First-principles data

In5AlN3As3 (space group P3m1), on the lattice of In5AlN3P3 by hybrid DFT (HSE06) → electronic density of states near the Fermi level (within about 0.4 eV) 0.056 states/eV per atom